Calculated properties

HfSSe (space group No. 156), P3m1 order with 38% unlike pairs
functional: DFT (r2SCAN)
remark: doubtful: it includes the strain energy of another functional's geometry
formation energy from the elements: -1.68 eV/atom

Mo₂Co₂Ni (space group No. 139), +2.25% biaxial strain in the (110) plane
functional: CHGNet 0.3.0 (machine-learned potential)
volume: 12.8 Å³/atom

ordered Li₀.₂₅Na₁.₇₅O (space group No. 12)
functional: mBJ
me*: 0.61 m_e

Na₃H₆TaO₇ (space group No. 146), +2.4% biaxial strain in the (0001) plane, other dimensions held
functional: hybrid DFT (HSE06)
theoretical lowest direct band-gap energy E_dir: 6.029 eV